Calculated properties

| compound | case | functional | remark | result |
|---|---|---|---|---|
| elementary step CHOH* → CH* + OH* on CoSi(100) with mixed Co/Si termination | - | r2SCAN+rVV10//rev-vdW-DF2 | the same calculation in rev-vdW-DF2 missed its lab check; the slab's lower magnetic state isn't used | E$_{TS}$ − E$_{IS}$, with the adsorbed reactant as initial state 0.77 eV |
| reaction Mo(CH3C(CH2)(CH3)N)((CH3)3CN)* → Mo((CH3)3CN)* + CH3C(CH2)(CH3)N* on Si-terminated hexagonal MoSi2(10-11) | - | optB88-vdW//rev-vdW-DF2 | the same calculation in rev-vdW-DF2 missed its lab check; the saddle has no imaginary mode on a rigid slab | E$_{TS}$ − E$_{IS}$, with the adsorbed reactant as initial state 1.17 eV |
| the reaction CH2C(C)CC(CH)CH2* → CH2C(C)CC(CH)CH* + H* on Ru(10-15) | - | optB88-vdW//rev-vdW-DF2 | the same calculation in rev-vdW-DF2 missed its lab check | E$_{TS}$ − E$_{IS}$, with the adsorbed reactant as initial state 1.14 eV |
| the reaction cyclo[C(CH3)CH2CH2CHCH]* → MeCpH* + H* on Rh(111) | MeCpH: 1-methylcyclopentadiene | rev-vdW-DF2 | this method missed its lab check; the saddle is mainly another motion than the bond's breaking | E$_{TS}$ − E$_{IS}$, with the adsorbed reactant as initial state 0.37 eV |
| elementary step SiHF$_3$* → SiHF$_2$* + F* on the Si-terminated (011) surface of MnP-type RhSi (axes b < a < c) | - | RPBE//rev-vdW-DF2 | only an estimate, as no saddle converged; the reactant is unbound in this method, so this means little | E$_{TS}$ − E$_{IS}$, with the adsorbed reactant as initial state 0.21 eV |
| SiICH2CHCH2* dissociation to SiCH2CHCH2* + I* on Si-terminated IrSi(011) (cell axes ordered b < a < c) | - | r2SCAN+rVV10//rev-vdW-DF2 | the same calculation in rev-vdW-DF2 missed its lab check | E$_{TS}$ − E$_{IS}$, with the adsorbed reactant as initial state 0.54 eV |
| CH$_2$C(CH$_2$)NH$_2$(ad) → CH$_2$C(CH)NH$_2$(ad) + H(ad) on β-Mo$_2$N(001) (Mo/N-terminated) | - | RPBE//rev-vdW-DF2 | the program warned about an electronic state | E$_{TS}$ − E$_{IS}$, with the adsorbed reactant as initial state 0.57 eV |
| dissociation step *CH$_2$OH → *CH$_2$ + *OH on the (211) facet of Ir | - | optB88-vdW//rev-vdW-DF2 | the same calculation in rev-vdW-DF2 missed its lab check | E$_{TS}$ − E$_{IS}$, with the adsorbed reactant as initial state 0.48 eV |
| elementary step *BH → *B + *H on Mo(321) | - | optB88-vdW//rev-vdW-DF2 | the same calculation in rev-vdW-DF2 missed its lab check | E$_{TS}$ − E$_{IS}$, with the adsorbed reactant as initial state 0.42 eV |
| the reaction CH3N* → CH3* + N* on Al/Ni-terminated NiAl(110) | - | r2SCAN+rVV10//rev-vdW-DF2 | the same calculation in rev-vdW-DF2 missed its lab check | E$_{TS}$ − E$_{IS}$, with the adsorbed reactant as initial state 1.97 eV |
| CHCCHCHC* → CCHCHC* + CH* on Si-terminated NbSi$_2$(10$\bar{1}$2) | - | rev-vdW-DF2 | this method missed its lab check; the saddle has no imaginary mode on a rigid slab; the barrier may be too low, as DFT didn't follow the whole path | E$_{TS}$ − E$_{IS}$, with the adsorbed reactant as initial state 1.45 eV |
| reaction Ir(acac)2* → Ir(CH3C(O)CHC(CH2)O)(acac)* + H* on Al/Ir-terminated IrAl(110) | acac: acetylacetonate | r2SCAN+rVV10//rev-vdW-DF2 | the same calculation in rev-vdW-DF2 missed its lab check | E$_{TS}$ − E$_{IS}$, with the adsorbed reactant as initial state 0.43 eV |
| decomposition of SiH$_3$CH$_3$* into CH$_3$* + SiH$_3$* on the Si-terminated (021) facet of TiSi$_2$ in the C49 structure (cell axes a < c < b) | - | rev-vdW-DF2 | this method missed its lab check | E$_{TS}$ − E$_{IS}$, with the adsorbed reactant as initial state 1.45 eV; transition-state level on the energy profile, with the gas-phase reactant as zero 1.12 eV |
| surface dissociation step CH$_2$CH* + * → CH$_2$C* + H* on Co/Si-terminated CoSi$_2$(110) | - | optB88-vdW//rev-vdW-DF2 | the same calculation in rev-vdW-DF2 missed its lab check | E$_{TS}$ − E$_{IS}$, with the adsorbed reactant as initial state 1.31 eV |
| Al(N(CH$_3$)$_2$)F$_2$* → AlF$_2$* + N(CH$_3$)$_2$* on CoAl(110) (mixed Al/Co termination) | - | RPBE//rev-vdW-DF2 | - | E$_{TS}$ − E$_{IS}$, with the adsorbed reactant as initial state 0.82 eV; transition-state level on the energy profile, with the gas-phase reactant as zero -0.28 eV |
| surface dissociation step NiF$_2$* + * → NiF* + F* on Ni/Si-terminated NiSi(111) | - | rev-vdW-DF2 | this method missed its lab check; the saddle has no imaginary mode on a rigid slab; the surface itself rearranges; the barrier may be too low, as DFT didn't follow the whole path | E$_{TS}$ − E$_{IS}$, with the adsorbed reactant as initial state 0.13 eV |
| the reaction CH2CH* → C2H2* + H* on Al-terminated Al3Ti(110) | - | RPBE//rev-vdW-DF2 | - | E$_{TS}$ − E$_{IS}$, with the adsorbed reactant as initial state 0.76 eV |
| the reaction (Cp)* → cyclo[CCHCHCHCH]* + H* on Al-terminated θ-CuAl2(001) | - | r2SCAN+rVV10//rev-vdW-DF2 | the same calculation in rev-vdW-DF2 missed its lab check; a much lower path may exist | E$_{TS}$ − E$_{IS}$, with the adsorbed reactant as initial state 1.23 eV |
| surface reaction AlH$_2$Cl_ads → AlH$_2$_ads + Cl_ads on single-crystal W(110) | - | RPBE//rev-vdW-DF2 | the barrier may be far too high, as the path may not begin at the reactant's lowest pose | E$_{TS}$ − E$_{IS}$, with the adsorbed reactant as initial state 1.02 eV; transition-state level on the energy profile, with the gas-phase reactant as zero -1.87 eV |
| the reaction C2H2* → 2 CH* on Ni-terminated δ-Ni2Si(100) (axes b < a < c) | - | r2SCAN+rVV10//rev-vdW-DF2 | the same calculation in rev-vdW-DF2 missed its lab check; the saddle has no imaginary mode on a rigid slab; the surface itself rearranges; the barrier may be too low, as DFT didn't follow the whole path | E$_{TS}$ − E$_{IS}$, with the adsorbed reactant as initial state 1.67 eV; transition-state level on the energy profile, with the gas-phase reactant as zero -0.70 eV |
| the reaction CH2N* → CH2* + N* on Al/Sc-terminated Al3Sc(111) | - | RPBE//rev-vdW-DF2 | - | E$_{TS}$ − E$_{IS}$, with the adsorbed reactant as initial state 1.25 eV |
| splitting of chemisorbed SiBrN(CH$_3$)$_2$ into adsorbed SiN(CH$_3$)$_2$ and a bromine adatom on Si-terminated WSi$_2$(112) with the tetragonal structure | - | optB88-vdW//rev-vdW-DF2 | the same calculation in rev-vdW-DF2 missed its lab check | E$_{TS}$ − E$_{IS}$, with the adsorbed reactant as initial state 0.28 eV |
| surface reaction PtO$_2$_ads → PtO_ads + O_ads on single-crystal Pt(111) | - | r2SCAN+rVV10//rev-vdW-DF2 | the same calculation in rev-vdW-DF2 missed its lab check | E$_{TS}$ − E$_{IS}$, with the adsorbed reactant as initial state 1.04 eV; transition-state level on the energy profile, with the gas-phase reactant as zero -2.61 eV |
| the reaction CH3N(CH3)CH2C(CH3)O* → CH3N(CH3)CH2C(CH2)O* + H* on Cu(111) | - | RPBE//rev-vdW-DF2 | the reactant is unbound in this method, so this means little | E$_{TS}$ − E$_{IS}$, with the adsorbed reactant as initial state 1.22 eV |